{"formula": "MFM capacitor at V = 0 (film: Pca21 Hf0.5Zr0.5O2 (001), both electrodes: Mo (110))", "case": "8 cation planes thick, ordered alloy, bcc Mo strained to fit the film, abrupt single-domain model, polarization counted from cubic fluorite, with Ta in place of the metal of the electrode's first plane at its top interface, polarized toward the top interface", "xc": "TASK on r2SCAN+rVV10 geometries", "remark": "the same calculation in HSE06 missed its lab check", "electron Schottky barrier height with polarization pointing away from the interface [eV]": 1.87, "electron barrier Φ_e at the interface with positive bound polarization charge [eV]": 1.47, "hole Schottky barrier height with polarization pointing away from the interface [eV]": 3.47, "hole barrier height for polarization directed toward the interface [eV]": 3.87}
{"formula": "tetragonal PbTiO3(001) film (space group P4mm) between two short-circuited SrO-terminated SrRuO3(001) electrodes", "case": "17 cation planes thick, ending in TiO2, cubic perovskite SrRuO3 strained to fit the film, abrupt single-domain model, with Nb in place of all the outermost cations at its top interface, polarized away from the top interface", "xc": "r2SCAN+rVV10", "remark": "the same calculation in HSE06 missed its lab check; sensitive to the k-mesh; carriers spilled into the film in r2SCAN+rVV10, so barriers and fields reflect a pinned band edge, not the interface; electrons in the film probably pin an interface's barrier", "electron Schottky barrier height with polarization pointing away from the interface [eV]": 0.24, "electron barrier Φ_e at the interface with positive bound polarization charge [eV]": -0.29, "hole Schottky barrier height with polarization pointing away from the interface [eV]": 1.76, "hole barrier height for polarization directed toward the interface [eV]": 2.29}
{"formula": "polar o-Hf0.5Zr0.5O2(001) (space group Pca2_1) between TaC(001) electrodes in short circuit", "case": "8 cation planes thick, ordered alloy, rock-salt TaC strained to fit the film, abrupt single-domain model, polarization counted from cubic fluorite", "xc": "RPBE on r2SCAN+rVV10 geometries", "remark": "the same calculation in HSE06 missed its lab check; the electrode is strained by up to 5.3%", "electron Schottky barrier height with polarization pointing away from the interface [eV]": 2.58, "electron barrier Φ_e at the interface with positive bound polarization charge [eV]": 1.14, "hole Schottky barrier height with polarization pointing away from the interface [eV]": 1.59, "hole barrier height for polarization directed toward the interface [eV]": 3.04}
{"formula": "parallel-plate capacitor of wurtzite-type Al0.86Sc0.14N(0001) with both Ni(111) plates grounded", "case": "8 cation planes thick, ordered alloy with zigzag chains of the rarer cation, fcc Ni strained to fit the film, abrupt single-domain model", "xc": "PBEsol with a finer k-mesh on r2SCAN+rVV10 geometries", "remark": "the same calculation in HSE06 missed its lab check", "electron Schottky barrier height with polarization pointing away from the interface [eV]": 1.73, "electron barrier Φ_e at the interface with positive bound polarization charge [eV]": 1.98, "hole Schottky barrier height with polarization pointing away from the interface [eV]": 1.68, "hole barrier height for polarization directed toward the interface [eV]": 1.43}
{"formula": "short-circuited capacitor of tetragonal P4mm PbTiO3(001) with Ni-terminated NiAl(001) electrodes", "case": "16 cation planes thick, ending in TiO2 below and PbO above, CsCl-type NiAl strained to fit the film, abrupt single-domain model, polarized away from the top interface", "xc": "PBEsol with a finer k-mesh on r2SCAN+rVV10 geometries", "remark": "the same calculation in HSE06 missed its lab check; carriers spilled into the film in r2SCAN+rVV10, so barriers and fields reflect a pinned band edge, not the interface", "electron Schottky barrier height with polarization pointing away from the interface [eV]": 0.75, "electron barrier Φ_e at the interface with positive bound polarization charge [eV]": -0.35, "hole Schottky barrier height with polarization pointing away from the interface [eV]": 0.86, "hole barrier height for polarization directed toward the interface [eV]": 1.97}
{"formula": "short-circuited capacitor of tetragonal P4mm PbTiO3(001) with Ru-terminated RuAl(001) electrodes", "case": "16 cation planes thick, ending in TiO2 below and PbO above, CsCl-type RuAl strained to fit the film, abrupt single-domain model, polarized away from the top interface", "xc": "PBEsol on r2SCAN+rVV10 geometries", "remark": "the same calculation in HSE06 missed its lab check; the electrode is strained by up to 8.0%; carriers spilled into the film in r2SCAN+rVV10, so barriers and fields reflect a pinned band edge, not the interface", "electron Schottky barrier height with polarization pointing away from the interface [eV]": 0.28, "electron barrier Φ_e at the interface with positive bound polarization charge [eV]": -0.24, "hole Schottky barrier height with polarization pointing away from the interface [eV]": 1.39, "hole barrier height for polarization directed toward the interface [eV]": 1.91}
{"formula": "a shorted capacitor of tetragonal (P4mm) BaTiO3 (001) on SrO-ended SrRuO3(001) and under Pd(001)", "case": "17 cation planes thick, ending in TiO2, cubic perovskite SrRuO3 and fcc Pd strained to fit the film, abrupt single-domain model, polarized away from the top interface", "xc": "HSE06 band edges on the r2SCAN+rVV10 line-up", "remark": "this method missed its lab check; sensitive to spin; a band edge is near the Fermi level in r2SCAN+rVV10, so carriers may spill into the film", "electron Schottky barrier height with polarization pointing away from the interface [eV]": 0.90, "electron barrier Φ_e at the interface with positive bound polarization charge [eV]": 0.55, "hole Schottky barrier height with polarization pointing away from the interface [eV]": 2.43, "hole barrier height for polarization directed toward the interface [eV]": 2.77}
{"formula": "ferroelectric o-phase (Pca21) Hf0.5Zr0.5O2 (001) layer between two grounded N-terminated TiN (111) contacts", "case": "8 cation planes thick, ordered alloy, rock-salt TiN strained to fit the film, abrupt single-domain model, polarization counted from cubic fluorite, with 1/2 O added and 1/2 H added for each outermost cation at its top interface, polarized toward the top interface", "xc": "LDA on r2SCAN+rVV10 geometries", "remark": "the same calculation in HSE06 missed its lab check; an electrode reconstructed", "electron Schottky barrier height with polarization pointing away from the interface [eV]": 1.83, "electron barrier Φ_e at the interface with positive bound polarization charge [eV]": 2.07, "hole Schottky barrier height with polarization pointing away from the interface [eV]": 2.16, "hole barrier height for polarization directed toward the interface [eV]": 1.92}